monoclinic Y2Mg3Pd2 [C2/m, #12] by DFT-r2SCAN → CIELAB lightness 82, a* (CIELAB colour) 2, b* 7, colour coordinate C* (CIELAB) 8
B2 CaHg by DFT-r2SCAN → CIELAB lightness 85, a* (CIELAB colour) 5, b* 13, colour coordinate C* (CIELAB) 14
rhombohedral Zr2BCl2 [R-3m, #166] by r²SCAN+rVV10 → CIELAB lightness 59, a* (CIELAB colour) 12, b* 14, colour coordinate C* (CIELAB) 19
monoclinic La4RuSe2S [P2/m, #10] by r²SCAN+rVV10 → CIELAB lightness 65, a* (CIELAB colour) -5, b* -2, colour coordinate C* (CIELAB) 5
orthorhombic Y3Pt5 [Cmcm, #63] by DFT-r2SCAN → CIELAB lightness 80, a* (CIELAB colour) -1, b* 5, colour coordinate C* (CIELAB) 5
orthorhombic VMo2B4 [Immm, #71] by DFT-r2SCAN → CIELAB lightness 79, a* (CIELAB colour) 2, b* 9, colour coordinate C* (CIELAB) 9
Ba2Pd4Ga3Ge [P-4m2] by DFT-r2SCAN → CIELAB lightness 85, a* (CIELAB colour) -4, b* 15, colour coordinate C* (CIELAB) 16
orthorhombic Y6Cu5 [Immm, #71] by DFT-r2SCAN → CIELAB lightness 73, a* (CIELAB colour) 4, b* 9, colour coordinate C* (CIELAB) 10
orthorhombic Ba2Pt3Ga5 [Ibam, #72] by DFT-r2SCAN → CIELAB lightness 79, a* (CIELAB colour) 0.00, b* 8, colour coordinate C* (CIELAB) 8
La2Pt4ZnAl3 [P-4m2] by DFT-r2SCAN → CIELAB lightness 78, a* (CIELAB colour) 1, b* 7, colour coordinate C* (CIELAB) 7
Sr2Pd3ZnSn4 [P-4m2] by DFT-r2SCAN → CIELAB lightness 80, a* (CIELAB colour) -1, b* 12, colour coordinate C* (CIELAB) 12
monoclinic Ti2Pt3Cu2 [C2/m, #12] by DFT-r2SCAN → CIELAB lightness 77, a* (CIELAB colour) 0.00, b* -1, colour coordinate C* (CIELAB) 1